Computed values

| formula | space group | method | result |
|---|---|---|---|
| Tl3CeBi3S8 | R-3m | r2SCAN+rVV10 | theoretical least direct gap with spin-orbit coupling 0.39 eV |
| K₃SnGe₂Br₉ | P3̄m1, trigonal | r2SCAN+rVV10 | band centre from the valence band top (filled shells, Ge 4s) -7.84 eV; electrons per atom (filled shells, Ge 4p) 1.8; electrons per atom (filled shells, Br 4p) 5.4; band centre from the valence band top (filled shells, Br 4p) -3.88 eV |
| Li₂MgPd₄Al | R3̄m, rhombohedral | DFT (r2SCAN) | theoretical band gap 0.00 eV |
| CaZnSnAs2 | Cmc21 | DFT (r2SCAN) | field gradient Vzz (Ca) 0.93 ×10²¹ V/m²; field gradient's asymmetry (Ca) 0.24; quadrupole coupling size (Ca) 0.917 MHz; highest NQR line (Ca) 0.195 MHz; field gradient Vzz (Zn) 3.81 ×10²¹ V/m²; field gradient's asymmetry (Zn) 0.41 |
| BaSnGeO₅ | C2/c, monoclinic | DFT (r2SCAN) | mean Bader charge (Ba) 1.63 e; mean Bader charge (Sn) 2.62 e; mean Bader charge (Ge) 2.44 e; mean Bader charge (O) -1.34 e |
| L10 FePd | P4/mmm | DFT (r2SCAN) | mean Bader basin volume (Fe) 11.1 Å³; mean Bader basin volume (Pd) 16.3 Å³ |
| La₃Si | Cmcm, orthorhombic | DFT (r2SCAN) | largest spin moment within a sphere 0.16 μB |
| La6Co3In | P21/m | DFT (r2SCAN) | electrons per atom (filled shells, La 5d) 2.3; band centre from the Fermi level (filled shells, La 5d) -1.59 eV; electrons per atom (filled shells, La 4f) 0.2; band centre from the Fermi level (filled shells, La 4f) -1.29 eV; electrons per atom (filled shells, Co 3d) 8.0; band centre from the Fermi level (filled shells, Co 3d) -1.50 eV |